At the DFT-LDA level, SnAgLi2 (Fm-3m) shows an elastic modulus C44 of 57.98 GPa and a Poisson's ratio (Voigt–Reuss–Hill average) of 0.297.
At the MACE-MPA-0 (machine-learned potential) level, NbTaK2O6 (P4mm) shows a volume of 13.4 A^3/atom.
According to DFT (PBEsol), an isolated sheet of molybdenum disulfide (MoS2) has a calculated band gap of 1.81 eV.
At the DFT (PBEsol) level, Hf3ZrN4 (P-1) (C2/m order with 42% unlike pairs) shows a DOS near EF (about ±0.4 eV) of 0.287 states/eV per atom.